First-principles data

Calculations on the gas-phase protolysis NiCl2 + HN(CH3)2 → Ni(N(CH3)2)Cl + HCl with r2SCAN-D4//ωB97X-D3(BJ) (remark: the same calculation in ωB97M-V missed its lab check on activation energies; the saddle lies below the separated products) yield an enthalpy of activation at 298 K (triplet pathway, from separated reactants) of 28.8 kJ/mol.
Calculations on TaF5 + GeH3 → TaF4 + GeH3F (abstraction, gas phase) with transition-state theory with Eckart tunneling on CCSD(T)//ωB97X-D3(BJ) (remark: not checked against measurements; strong spin-orbit coupling is left out; its basis overbinds saddles with such heavy atoms, so the barrier is probably too low) yield a log₁₀[k_∞(100 °C)/(cm³ molec⁻¹ s⁻¹)] of -20.6, a log₁₀[k_∞(200 °C)/(cm³ molec⁻¹ s⁻¹)] of -19.1, a log₁₀[k_∞(300 °C)/(cm³ molec⁻¹ s⁻¹)] of -18.0 and a log₁₀[k_∞(400 °C)/(cm³ molec⁻¹ s⁻¹)] of -17.3.
Calculations on a Ga atom (with a share of the trapped electrons; neighbours O at 1.86, 1.90 and 1.98 Å; nearest metal Ga at 2.37 Å; 1.72 Å from the defect) at an O vacancy holding one H (charge -1; as H on metal; the missing O was bonded to 3 Ga; nearest metals Ga at 1.7 Å, Ga at 1.7 Å, Ga at 1.7 Å, Ga at 3.5 Å and Ga at 3.7 Å) in amorphous In-Ga-Zn-O (In:Ga:Zn = 1:4:1) with r2SCAN ΔSCF (remark: not checked against measurements; a learned potential made the glass; metals trap two of the electrons, and in HSE06 such forms are almost never as stable as charge +1; without the cell's charged background, about 0.2 eV higher per unit of positive charge) yield a core-electron binding energy shift ΔCEBE of Ga 2p from the Ga mean in the defect-free film of -0.82 eV.
With HSE06 ΔSCF on r2SCAN geometries, we obtain for C on As's site next to interstitial Li in zinc-blende GaAs [F-43m] (charge 0, atom: Li with 1 C at 2.21 Å, 3 As at 2.49 Å and 6 Ga at 2.62 to 2.95 Å, part of the defect) (remark: such values missed their lab check, which had only other elements; one k-point can split like atoms by about 0.3 eV) a Li 1s XPS chemical shift vs. Li on the Ga site (q = -2) of 2.63 eV.
With PBEsol on HSE06 geometries, we obtain for As on N's site next to Fe on Ga's site in wurtzite GaN [P63mc] (charge +1, spin 2, about C3v symmetry, nucleus: As with 1 Fe at 2.30 Å and 3 Ga at 2.32 Å, part of the defect, 2.3 Å from the atom with the most spin) (remark: may be spin-contaminated) a quadrupole coupling constant e²qQ/h of ⁷⁵As of 180 MHz and a net spin within the atom's Voronoi cell of -0.053 electrons.
Calculations on an ordered monolayer of the alcohol C18H38O (R-OH → RO* + H*, R = octadecyl, H* on a surface anion) on bare rutile SnO2(110) (3.11 molecules per nm², 2 per cell) with optB88-vdW on rev-vdW-DF2 geometries (remark: this kind of calculation missed its lab check; sensitive to the slab's thickness; such changes were mostly too negative) yield a ΔWF upon coating (vacuum-level offset, band bending not included) of -1.20 eV.
Calculations on an Ir-on-Al substitution (IrAl) in sapphire (alumina) (charge -1, spin 1/2, about C1 symmetry, nucleus: O with 4 Al at 1.85 to 2.01 Å, 4.75 Å from the atom with the most spin) with PBEsol on HSE06 geometries yield an isotropic part of the ¹⁷O hyperfine tensor of -8.24 MHz, an electron–nuclear dipolar coupling constant T for ¹⁷O (A∥ = A_iso + 2T) of -1.27 MHz, a ¹⁷O C_Q of 3.08 MHz and a net spin within the atom's Voronoi cell of 0.009 electrons.
Calculations on a free-standing (100) slab of polar orthorhombic (Pca21) ZrO2 with 6 cation layers (polar axis c, 1×2 cell, bare, doped with 1 La for Zr and 1 F for O per 51 Å² cell, dopants in the middle layers) with one-shot HSE06 on r2SCAN+rVV10 orbitals and geometries (remark: not checked against measurements; the k-mesh can miss a band edge) yield a higher of the two faces' vacuum levels minus the valence band edge energy of 8.34 eV, an IE (lower-E_vac face) of 8.06 eV, an E_EA on the high-vacuum-level side of the film of 3.31 eV, an electron affinity (E_vac − E_C), lower-E_vac surface of 3.03 eV and a calculated band gap (counting any surface states) of 5.0 eV.